First-principles data

## a parallel bilayer of CdI2-type ZnCl2 on H-MoTe2 in AbA BcA stacking, sites lettered from the bottom, anions in capitals, strained to a common lattice
rev-vdW-DF2 with spin-orbit coupling results
remark: not checked against measurements
valence-band maximum (VBM) at K vs. vacuum above the slab: -4.868 eV
layer-projected weight of the valence band maximum (VBM) on layer 1 from the bottom: 100 %
layer-projected weight of the valence band maximum (VBM) on layer 2 from the bottom: 0.00 %
K-point conduction-band minimum (CBM) measured from the upper-surface vacuum level: -3.872 eV
contribution of layer 1 from the bottom to the conduction band minimum: 100 %
contribution of layer 2 from the bottom to the conduction band minimum: 0.00 %

## hydroxylated α-Al2O3(0001), with 15.3 bridging OH per nm², gain peak (mostly the antisymmetric C-H stretch of CH3 bonded to C; the higher in wavenumber of 2 such) in the infrared difference spectrum (after less before, reacting groups only, field normal to the surface, 20 cm-1 line width) of the step O-H* + Hf(MeCp)2Me(OMe) → O-Hf(MeCp)2(OMe)* + CH4, 1.4 nm² cell
r²SCAN+rVV10 results
remark: such values missed their lab check in r2SCAN+rVV10; the product may have lower forms
harmonic vibrational frequency: 3079 cm^-1

## Ru2 Si1 (Pnma, #62), nitrogen interstitial
DFT (r2SCAN) results
defect relaxation volume (192-site supercell): 7.9 Å3
d_min(defect–Si): 1.72 Å
Q_Bader(N), defect atom: -1.55 e

## phosphorus–tungsten neutral-atom pair in isolation, lowest-energy electronic solution found, head-on encounter, energy as ECM
scalar-relativistic PBE0 results
remark: not checked against measurements; lacks spin-orbit coupling, which matters here
turning-point distance for a collision energy of 1 eV: 1.681 Å
turning-point distance for a collision energy of 3 eV: 1.627 Å
turning-point distance for a collision energy of 10 eV: 1.497 Å
turning-point distance for a collision energy of 30 eV: 1.304 Å
turning-point distance for a collision energy of 100 eV: 1.042 Å
turning-point distance for a collision energy of 300 eV: 0.806 Å

## Si on a Ni site at the Σ9 (221)[1-10] symmetric tilt grain boundary of CsCl-structured NiAl, Γ = 1/0.74 atoms/nm²
RPBE results
remark: not checked against measurements; the cut leaves faces that lie above the crystal's plain ones
solute-induced change in the work of separation per solute atom in the Rice-Wang model, solute staying where cleavage leaves it (negative = embrittling): -0.91 eV

## β-Si3N4, boron-hydrogen pair (B_{Si}–H_{i}), charge -1, spin 1/2, about C1 symmetry, nucleus: Si with 4 N at 1.73 to 1.76 Å, 2.57 Å from the atom with the most spin
DD-PBE0 on HSE06 geometries results
remark: this charge is never the stable one; the isotropic part lacks core polarization
A_iso(²⁹Si): -3.11 MHz
anisotropic ²⁹Si hyperfine constant b (A∥ = a + 2b): -0.40 MHz

## amorphous-phase InGaZnO4, O atom (bonded to 2 In and 1 Ga; 3.69 Å from the defect) at interstitial H (charge +1; as a hydroxyl; nearest metals Ga at 2.3 Å, Ga at 2.4 Å, Zn at 2.6 Å, Zn at 2.6 Å and Ga at 2.9 Å)
DFT (r2SCAN) results
remark: such values missed their lab check; a learned potential made the glass
nuclear quadrupole coupling constant C_Q of ¹⁷O: 5.13 MHz
EFG tensor asymmetry: 0.35

## the reaction SiCl2I* → SiCl2* + I* on Si-terminated C54-TiSi2(111)
r²SCAN+rVV10//rev-vdW-DF2 results
remark: the same calculation in rev-vdW-DF2 missed its lab check
energy barrier for the surface reaction from the adsorbed initial state: 0.08 eV

## bare CoSi2(111), ending in a Si-Co-Si trilayer, C atom (in C8H21N2Si; bonded to 3 C and N; C-C 1.52 to 1.53 Å, C-N 1.52 Å) of reacted SiH2(NHtBu)2 (split into C8H21N2Si (on Co and Si) and H (on Co and Si)), coverage 0.91 per nm²
PBEsol ΔSCF on r²SCAN+rVV10 geometries results
remark: not checked against measurements; other products may be lower
core-level C 1s binding-energy shift (relative to C bonded to N and 3 C in gaseous SiH2(NHtBu)2, after adding the adsorbate-free surface's work function): -0.11 eV

## a-In-Ga-O (cation ratio In:Ga = 3:1), O atom (bonded to 4 In; 3.05 Å from the defect) (the higher in coupling of 2 such) at an O vacancy holding two H (charge +2; as one H on metal and a hydroxyl; the missing O was bonded to 3 In; nearest metals In at 1.8 Å, In at 2.2 Å, In at 2.3 Å, In at 3.7 Å and In at 3.7 Å)
DFT (r2SCAN) results
remark: such values missed their lab check; a learned potential made the glass
nuclear quadrupole coupling constant C_Q of ¹⁷O: 2.48 MHz
EFG tensor asymmetry: 0.83

## reaction ZnH(CF3)(g) + e⁻ → ZnH(g) + CF3⁻(g)
PBE0-D3(BJ)//ωB97X-D3(BJ) results
remark: not checked against measurements
thermodynamic threshold (T = 0 K): 1.46 eV

## F on O's site in amorphous In2O3, at an O site originally bonded to In at 2.09 Å, In at 2.14 Å, In at 2.21 Å, In at 2.27 Å
HISS results
remark: a learned potential made the glass; not checked against measurements; one site in one model
reaction energy ΔE for V_O (charge 0) + ½F2 → filled site (charge +1) with EF at the conduction band minimum (negative if favourable): -4.90 eV
reaction energy ΔE for V_O (charge +2) + ½F2 → filled site (charge +1) with EF at the conduction band minimum (negative if favourable): -4.93 eV

## thermal ALD-Ir on Ir(111) (precursor: Ir(MeCp)(chd), reactant: NH3), doses: 10 Pa for 2 s then 100 Pa for 10 s, with 5 s purges, chd: 1,3-cyclohexadiene
a mean-field microkinetic model on r²SCAN+rVV10//rev-vdW-DF2 (worse than guessing on published processes) results
remark: this model missed its lab check; the model has no sink for the precursor's carbon, so any that stays limits growth; no growth of Ir, with solid C favoured; that may be false, as this functional puts deposition too far uphill
net growth per cycle (GPC) of Ir at 100 °C: 0.00 atoms/nm²
net growth per cycle (GPC) of Ir at 200 °C: 0.00 atoms/nm²
net growth per cycle (GPC) of Ir at 300 °C: 0.00 atoms/nm²

## wurtzite GaN (P63mc, #186), substitutional iron impurity at the gallium site, charge 0, spin 5/2, about C3v symmetry, nucleus: Ga with 4 N at 1.95 to 1.96 Å, 5.19 Å from the atom with the most spin
hybrid DFT (HSE06) results
remark: the isotropic part lacks core polarization
⁶⁹Ga isotropic hyperfine coupling: -0.70 MHz
axial hyperfine coupling constant b of ⁶⁹Ga (with A∥ = a + 2b): 0.13 MHz

## gas-phase reaction AuMe3(PMe3) + HF → AuMe2F(PMe3) + CH4
r²SCAN-D4//PBE0-D3(BJ) results
remark: not checked against measurements
reaction enthalpy at 298 K: -79.4 kJ mol⁻¹

## a-In-Zn-O (cation ratio In:Zn = 2:1), 16 O atoms (those within 4 Å of the defect) at an O vacancy holding one H (charge +1; as H on metal; the missing O was bonded to 3 In and 1 Zn; nearest metals Zn at 2.2 Å, In at 2.2 Å, In at 2.3 Å, In at 2.3 Å and Zn at 3.4 Å)
DFT (r2SCAN) results
remark: not checked against measurements; a learned potential made the glass; without the cell's charged background, about 0.2 eV higher per unit of positive charge
mean O 1s binding energy shift in the initial-state approximation, relative to the same atoms without the defect: -0.06 eV

## gas-phase dissociative electron attachment e⁻ + SnPhCl3 → SnPhCl2 + Cl⁻
B2GP-PLYP-D3(BJ)//ωB97X-D3(BJ) results
remark: not checked against measurements
thermodynamic threshold (T = 0 K): 0.19 eV

## the first transition state in the aqueous cleavage of the Si-C bond of Si(OSiH3)(OH)2-CH3 (a cluster model of a low-k organosilicate) by HF, 3 further explicit waters, etchant at 1 mol/L, associative path; at this point: Si-F forms and 4 H transfers
B3LYP-D4/C-PCM results
length of the Si–C bond to the leaving group: 1.845 Å
magnitude of the imaginary wavenumber: 167 cm^-1
forming Si–F bond distance: 2.407 Å
forming bond–leaving group bond angle: 89 deg

## low quartz (SiO2), substitutional copper impurity at the silicon site, charge 0, spin 3/2, about C2 symmetry, nucleus: O with 1 Si at 1.63 Å and 1 Cu at 1.79 Å, 1.79 Å from the atom with the most spin, mean of 2 alike
PBEsol on HSE06 geometries results
isotropic ¹⁷O HFCC: -14.2 MHz
electron–nuclear dipolar coupling constant T for ¹⁷O (A∥ = A_iso + 2T): -10.8 MHz
¹⁷O quadrupolar coupling constant CQ: -5.39 MHz
net spin within the atom's Voronoi cell: 0.409 electrons

## hexagonal La2O3 (P-3m1), Zr on La's site, net spin 1 μB at charge 0 and 0 μB at charge -1
DD-r²SCAN results
remark: the host also self-traps holes; such values missed their lab check
PL band width W(0 K) for hole capture by the -1 state: 0.44 eV

## the gas-phase dissociation TeO2F2⁻ → TeO2F⁻ + F
ωB97M-V//ωB97X-D3(BJ) results
remark: not checked against measurements
E_diss at 0 K: 2.39 eV

## IrAl(110) surface, CsCl prototype, beneath a thin SiOCH film quenched from the melt, areal atomic density of layer 54 nm⁻², 2 samples averaged, 101 Å² periodic surface cell
DFT (r2SCAN) results
remark: a learned potential made the layer
d_Al-C (mean, added atom–substrate bonds): 2.04 Å
d_Al-O (mean, added atom–substrate bonds): 1.81 Å
d_Ir-C (mean, added atom–substrate bonds): 2.11 Å
d_Ir-H (mean, added atom–substrate bonds): 1.61 Å
d_Ir-O (mean, added atom–substrate bonds): 2.16 Å
d_Ir-Si (mean, added atom–substrate bonds): 2.50 Å

## gas-phase dissociative electron attachment e⁻ + ZrCpMe2 → ZrMe2⁻ + Cp
r²SCAN-D4//ωB97X-D3(BJ) results
remark: not checked against measurements
thermodynamic threshold (T = 0 K): 3.74 eV

## uncovered Mo(110) compared with a SiOCH surrogate, methylated amorphous SiO2 carrying 2.8 Si-bound CH3 and 1.4 OH per nm², initial uptake of MoCl5 after the inhibitor aniline (100 Pa; a full layer wherever it stays), 10 Pa precursor partial pressure
transition-state theory on rev-vdW-DF2//r²SCAN+rVV10 (no better than guessing on published processes) results
remark: this method missed its lab check on sticking probabilities; first steps on ideal surfaces, not a film's selectivity; one patch of a glass that a learned potential made; the limits are for a further step that takes 1 s or no time; the slab may have a lower form; this approach missed its lab check on selectivity; uptake on SiOCH is rough
lower limit of log10 of the uptake-rate ratio Mo(110)/SiOCH at 250 °C: 1.3
upper limit of log10 of the uptake rate on Mo(110) over that on SiOCH at 250 °C: 4.2